First-principles data

According to DFT-r2SCAN, In at a substitutional site in molybdenum (Mo) (space group No. 229) (remark: the same calculation in PBEsol missed its lab check) has an Ω_rel of 3.8 Å3, a formation energy sensitivity to equibiaxial tensile strain in the (110) plane, ∂E_form/∂ε of -72 meV/% and a formation energy change per unit tensile strain under [100] uniaxial stress of -33 meV/%.
According to DFT-HSE06, Hg on Ga's site in wurtzite GaN (space group P63mc) (in its lowest form at each charge) (remark: not checked against measurements) has a V_rel (q = 0) of 9.9 Å3, a rate of change of formation energy with (001) in-plane biaxial tensile strain at charge 0 of -155 meV/%, a dE_f/dε for uniaxial stress ∥ [100] (ε > 0 in tension, q = 0, min. over orientations) of -82 meV/% and a rate of change of the formation energy with uniaxial-stress tensile strain along [100], q = 0, highest value over orientations of -38 meV/%.
According to DFT-HSE06, a N–F defect pair (N_C–F_i) in 4H-silicon carbide (space group No. 186) (lowest formation energy configuration for each q) (remark: the pair may not be bound; not checked against measurements) has a ΔV_rel (q = +2, EF = EV) of 7.0 Å3, a defect relaxation volume in charge state +2 at EF = E_CBM of 7.8 Å3, a biaxial strain coefficient of the formation energy ((001) plane, tensile strain positive) in charge state +2, Fermi energy at the valence-band maximum of -83 meV/%, a dE_f/dε for uniaxial stress ∥ [100] (ε > 0 in tension, q = +2, EF = E_VBM, min. over orientations) of -34 meV/% and a strain coefficient of the formation energy (tension positive) for uniaxial loading along [100] with free lateral relaxation, most positive over orientations, charge +2, Fermi level at EV of -30 meV/%.
According to DFT-r2SCAN, O interstitial migration in AlIr (space group No. 221) (rate-limiting transition state for 3D diffusion, O with 2 Al and 1 Ir neighbors) (remark: the real crystal is probably full of vacancies, unlike this ideal one; rough, from a coarse k-mesh) has an Ω_rel of 12.4 Å3.
At the DFT-HSE06 level, a W–vacancy defect pair (W_In–V_In) in IGZO (InGaZnO4) (space group No. 10) (cation-ordered structure, lowest-energy configuration for each charge state) (remark: not checked against measurements) shows a ΔV_rel (q = +1, EF = EV) of 3.0 Å3 and a defect relaxation volume in charge state +1 at EF = E_CBM of 6.7 Å3.
At the DFT-r2SCAN level, C migration by the interstitial mechanism in Ta (space group Im-3m) (at the highest saddle for diffusion in three dimensions, C next to 4 Ta) (remark: rough, from a coarse k-mesh) shows an Ω_rel of 9.3 Å3.
According to DFT-r2SCAN, Ge on Al's site in theta-CuAl2 (space group I4/mcm) (remark: not checked against measurements) has an Ω_rel of 1.4 Å3, a formation energy sensitivity to equibiaxial tensile strain in the (001) plane, ∂E_form/∂ε of 17 meV/% and a formation energy change per unit tensile strain under [100] uniaxial stress of 5 meV/%.
At the DD-r2SCAN level, N-site Se in beta-silicon nitride (lowest formation energy configuration for each q) (remark: not checked against measurements) shows a ΔV_rel (q = -3, EF = EV) of 4.2 Å3, a defect relaxation volume in charge state -3 at EF = E_CBM of -2.6 Å3, a biaxial strain coefficient of the formation energy ((001) plane, tensile strain positive) in charge state -3, Fermi energy at the valence-band maximum of 131 meV/%, a dE_f/dε for uniaxial stress ∥ [100] (ε > 0 in tension, q = -3, EF = E_VBM, min. over orientations) of -8 meV/% and a strain coefficient of the formation energy (tension positive) for uniaxial loading along [100] with free lateral relaxation, most positive over orientations, charge -3, Fermi level at EV of 80 meV/%.
At the DFT-HSE06 level, an interstitial Fe atom in zincblende Si0.5Ge0.5 (space group No. 216) (ordered phase of the alloy, minimum-energy defect configuration at each q) (remark: not checked against measurements) shows a V_rel (q = 0) of 2.4 Å3, a rate of change of formation energy with (001) in-plane biaxial tensile strain at charge 0 of -17 meV/% and a slope of defect formation energy vs. axial tensile strain, uniaxial stress in the [110] direction, q = 0 of -8 meV/%.
At the DFT-r2SCAN level, Li at a substitutional site in bcc tungsten (remark: the same calculation in PBEsol missed its lab check) shows an Ω_rel of -3.0 Å3, a formation energy sensitivity to equibiaxial tensile strain in the (110) plane, ∂E_form/∂ε of 70 meV/% and a formation energy change per unit tensile strain under [100] uniaxial stress of 28 meV/%.
According to DFT-r2SCAN, F on O's site in HfSiO4 (space group I41/amd) (in its lowest form at each charge) (remark: not checked against measurements) has a ΔV_rel (q = +1, EF = EV) of 1.0 Å3, a defect relaxation volume in charge state +1 at EF = E_CBM of 5.0 Å3, a biaxial strain coefficient of the formation energy ((001) plane, tensile strain positive) in charge state +1, Fermi energy at the valence-band maximum of -17 meV/%, a dE_f/dε for uniaxial stress ∥ [100] (ε > 0 in tension, q = +1, EF = E_VBM, min. over orientations) of -37 meV/% and a strain coefficient of the formation energy (tension positive) for uniaxial loading along [100] with free lateral relaxation, most positive over orientations, charge +1, Fermi level at EV of 20 meV/%.
At the DFT-r2SCAN level, an interstitial Cr atom in monoclinic zirconium oxide (in the lowest-energy configuration along its migration path) (remark: a rival form or path lies close; not checked against measurements) shows a ΔV_rel (q = +3, EF = EV) of 7.4 Å3 and a defect relaxation volume in charge state +3 at EF = E_CBM of 7.8 Å3.